First-principles data

## Mg-Ge codoped zincblende GaN with 16.7% and 16.7% of the cations replaced, respectively, stress-free, one quasi-random Ga32Mg8Ge8N48 cell
r2SCAN+rVV10 results
volume/cation: 22.92 Å³

## H₂O* → OH* + H* on acac-precovered Rh(211) (1.7 acac/nm²), 1.78 nm² cell, acac: acetylacetonate
optB88-vdW//rev-vdW-DF2 results
remark: the same calculation in rev-vdW-DF2 missed its lab check on clean surfaces' barriers; any barrier to entering the layer is left out
apparent activation energy relative to the gas-phase reactant: 0.01 eV

## hexagonal La2O3 (P-3m1), Hf on La's site next to Si on La's site, charge +2, atom: Hf with 6 O at 2.08 to 2.18 Å, part of the defect
r2SCAN ΔSCF results
remark: such values missed their lab check, which had only other elements; the frozen core may make Hf's shifts 10 to 20% too large
Hf 4f binding energy minus that of hafnium substituting for lanthanum in charge state +1: 0.14 eV
Hf 4f BE shift due to initial-state effects, relative to the Hf-on-La defect at q = +1: 0.11 eV
final-state contribution to the Hf 4f core-level shift relative to Hf on the La site in charge state +1: 0.03 eV

## threefold-coordinated As with a dangling bond (bonded to three Ga) near the HfO₂/GaAs(110) interface, 1.2 Å into the GaAs from interface 2, the lower (110) face of GaAs against HfO2, total charge 0, reaction: As• + H2O → As-OH + H
hybrid DFT (HSE06) results
remark: one path at one site in one model; the released atom ends up bonded, not free; an end point may not be fully relaxed; the end is hardly a minimum; not checked against measurements
EFS relative to neutral DB + H₂O(g): 1.73 eV

## amorphous ZrO2 on amorphous Al2O3, Al atom (bonded to 5 O at 1.76 to 2.22 Å; 2.4 Å from the defect's centre; 4.2 Å into the amorphous Al2O3 from the interface) at an O vacancy (charge +2; 3.0 Å into the amorphous Al2O3 from the interface) in a stack
PBEsol ΔSCF on HSE06 geometries results
remark: atoms' shifts narrowly missed their lab check; one small model of the interface; includes a wider rearrangement of the stack; the frozen core made Al's shifts 12% off in test molecules
change in the same atom's Al 2p binding energy on introducing the defect: 0.80 eV
Al 2p binding-energy shift excluding final-state screening, vs. the same atom with no defect: 0.88 eV
final-state (screening) contribution to the Al 2p binding energy shift relative to the same atom in the defect-free structure: -0.08 eV

## amorphous multicomponent oxide with In, Ga and Zn cations in a mole ratio of 3:1:1, O atom (bonded to 1 Ga and 2 Zn; 3.18 Å from the defect) at an O vacancy with one H 2.2 Å away (charge -1; as H on metal; the missing O was bonded to 2 In and 1 Zn; the metals nearest to the vacant site are In at 1.6 Å, Zn at 1.7 Å, In at 2.4 Å, Ga at 3.3 Å and In at 3.5 Å)
LAK on r2SCAN geometries results
remark: such values missed their lab check; a learned potential made the glass; it may ionize in a larger cell; metals trap two of the electrons, and in HSE06 such forms are almost never as stable as charge +1
¹⁷O C_Q: 3.94 MHz

## Mo(OH)₂Cl₂ + H₂O → Mo(OH)₃Cl + HCl (gas-phase protonolysis)
CCSD(T)//ωB97X-D3(BJ) results
remark: the same calculation in ωB97M-V missed its lab check on activation energies; the saddle lies below the separated products; its basis overbinds saddles with such heavy atoms, so the barrier is probably too low
transition-state enthalpy relative to the separated reactants at 298 K for the triplet pathway: -11.9 kJ/mol

## amorphous multicomponent oxide with In, Ga and Zn cations in a mole ratio of 2:1:2, Zn atom (bonded to 4 O; 3.90 Å from the defect) at an O vacancy (charge 0; the missing O was bonded to 2 In and 1 Zn; nearest metals In at 1.9 Å, Zn at 2.3 Å, Zn at 2.6 Å, In at 2.7 Å and Zn at 3.2 Å)
DFT (r2SCAN) results
remark: such values missed their lab check; a learned potential made the glass; it may ionize in a larger cell
C_Q(⁶⁷Zn): 27.5 MHz
quadrupolar asymmetry parameter ηQ: 0.66